Calculated properties

1. ordered Na2Se0.75S0.25 (Pm-3m): PBEsol+D3(BJ) (remark: doubtful: it includes the strain energy of another functional's geometry) Na2S–Na2Se mixing energy (Fm-3m endmembers as reference) 2.827 meV/atom